DFT results

hybrid DFT (HSE06) predicts that CoB (P63/mmc) has a computed bandgap energy of 0.0 eV. Experimentally, CoB (Pnma) has a band gap of 0 eV (a metal, no gap).
DFT (r2SCAN) gives Be2CdZn2S5 (R3m, #160) (pressure: 12 GPa) a static k value of 8.
hybrid DFT (HSE06) gives Pb2TiSe2S2 (Fmm2) an enthalpy of formation of -0.9 eV per atom.
hybrid DFT (HSE06) predicts that CdZn3SeS3 (Amm2) has an enthalpy of formation of -0.9 eV per atom.
DFT-PBEsol predicts that Cr2Pt3 (I4/mmm, #139) (remark: without LO-TO splitting) has an ω_max(Γ) of 302 1/cm.
PET-OMAD-S (machine-learned potential) gives Ga2Al3P2Sb3 (R3m, #160) (pressure: 1.5 GPa) (remark: without LO-TO splitting) an ω_max(Γ) of 378 1/cm.
rVV10 gives CdGa2SiO6 (P-3m1, #164) a softest optical mode frequency at q = 0 (negative if unstable) of 42.03 1/cm.
MACE-MPA-0 (machine-learned potential) gives SrNiAuZn (R3m) an enthalpy of formation of -0.4 eV per atom.
DFT (r2SCAN) predicts that NiAs-type MgSe (biaxial ε_∥ = +0.75%, (0001) plane) (remark: without LO-TO splitting) has an ω_max(Γ) of 373 1/cm.
DFT (LDA) gives MgSnF6 (Fm-3m, #225) an enthalpy of formation of -3.2 eV per atom.
PET-MAD-S 1.6 (machine-learned potential) predicts that Ba3SrLi3AgAs4 (Cm, #8) has an atomic volume of 27 Å^3/atom.
DFT (r2SCAN) gives BaCaPdGa (R3m, #160) a crystallographic density D_x of 4.404 g/cm^3, a mean nearest-neighbour distance of 2.911 Å, a unit-cell parameter a of 4.464 Å, a lattice parameter c of 23.18 Å and a ⟨d_NN⟩ (Pd site, 3-fold coordination) of 2.577 Å.